{"formula": "ZnIrFeNb", "sg": "F-43m, #216", "xc": "r²SCAN", "closest Fe–Zn contact distance [angstrom]": 2.65, "closest Nb–Fe contact distance [angstrom]": 2.65, "closest Nb–Ir contact distance [angstrom]": 2.65}
{"formula": "Ca(OH)At", "sg": "C2/m", "xc": "r²SCAN", "ΔEf [eV atom⁻¹]": -1.90}
{"formula": "GaCu2Zr2", "sg": "P4/mbm, #127", "xc": "r²SCAN", "C11 [GPa]": 197, "C12 [GPa]": 72.1, "C13 [GPa]": 119, "C33 [GPa]": 160, "C44 [GPa]": 75.4, "C66 [GPa]": 46.8}
{"formula": "K2Cu2TeO6", "sg": "C2/m", "xc": "HSE", "maximum absolute local magnetic moment on Cu (atomic-sphere integration) [μ_B]": 0.74, "maximum absolute local magnetic moment on O (atomic-sphere integration) [μ_B]": 0.11}
{"formula": "HfPtAl", "sg": "P-62m", "xc": "r²SCAN", "orbital-resolved DOS at EF for Hf 5d (eV⁻¹ per Hf atom)": 1.03, "orbital-resolved DOS at EF for Pt 5d (eV⁻¹ per Pt atom)": 0.26, "orbital-resolved DOS at EF for Al 3p (eV⁻¹ per Al atom)": 0.45}
{"formula": "BiIn2Ba", "sg": "Cmcm, #63", "xc": "r2SCAN+rVV10", "remark": "elastically unstable", "C11 [GPa]": 50.6, "C12 [GPa]": 26.4, "C13 [GPa]": 23.3, "C22 [GPa]": 50.8, "C23 [GPa]": 43.5, "C33 [GPa]": 51.1}
{"formula": "ZrNb4Ir5", "sg": "P4/mmm", "xc": "r²SCAN", "average Bader charge of Zr [e]": 1.51, "average Bader charge of Nb [e]": 1.26, "average Bader charge of Ir [e]": -1.31}
{"formula": "AlBaSbS4", "sg": "P21/m, #11", "xc": "r2SCAN+rVV10", "ΔEf [eV atom⁻¹]": -1.29}